DFT results

cesium neodymium telluride (CsNdTe2) in R-3m by DFT (PBEsol) (remark: not the ground state) -> density of states within about 0.2 eV of the Fermi level 1.690 states/eV per atom, mean Fermi velocity 0.526 10⁵ m/s, spin polarisation near the Fermi level 99.77 %, largest spin moment on one atom 2.988 μB
Mg-Y-Ru compound MgYRu in Cmcm, (010) face, 9.1 Å thick layer by DFT (PBE) -> density of states within about 0.2 eV of the Fermi level 1.020 states/eV per atom
Mg-Ag-Al compound MgAg2Al in Fm-3m by PBE+D3 -> density of states within about 0.2 eV of the Fermi level 0.206 states/eV per atom, mean Fermi velocity 13.54 10⁵ m/s
FeCoTe2 in P-4m2 by rev-vdW-DF2 -> density of states within about 0.2 eV of the Fermi level 0.693 states/eV per atom, mean Fermi velocity 2.845 10⁵ m/s, shear modulus (Hill average) 26.32 GPa, Young's modulus (Hill average) 64.56 GPa, elastic constant C11 101.0 GPa, elastic constant C12 34.66 GPa
MnP-type CrP, (001) face, 11.9 Å thick layer by DFT (PBE) (remark: doubtful) -> density of states within about 0.2 eV of the Fermi level 0.838 states/eV per atom, spin polarisation near the Fermi level -3.67 %, largest spin moment on one atom 1.591 μB
Hf3C2N, slab cut parallel to the (001) plane, ≈14 Å thick, C → P substitution at the outermost C sites by DFT (PBEsol) -> density of states within about 0.2 eV of the Fermi level 0.502 states/eV per atom
ordered Ba0.75Sr0.25 in Fm-3m, (110) face, 10.3 Å thick layer by DFT (PBE) -> density of states within about 0.2 eV of the Fermi level 1.334 states/eV per atom
titanium tantalum silicide (TiTaSi4) in Amm2, (010) face, 3.5 Å thick layer by DFT (PBEsol) -> density of states within about 0.2 eV of the Fermi level 0.978 states/eV per atom
Ru in Fm-3m by r²SCAN+rVV10 -> density of states within about 0.2 eV of the Fermi level 1.019 states/eV per atom, mean Fermi velocity 7.179 10⁵ m/s
TiOBr in Pmmn, ultrathin sheet, 2L by DFT-LDA -> density of states within about 0.2 eV of the Fermi level 0.562 states/eV per atom
Fe-Al compound FeAl, slab cut parallel to the (110) plane, ~8 Å thick by r2SCAN meta-GGA -> density of states within about 0.2 eV of the Fermi level 0.644 states/eV per atom, spin polarisation near the Fermi level -30.98 %, largest spin moment on one atom 2.553 μB
titanium molybdenum nitride (TiMoN2) in P-6m2, (11-20) face, 7.1 Å thick layer by DFT (PBE) -> density of states within about 0.2 eV of the Fermi level 0.640 states/eV per atom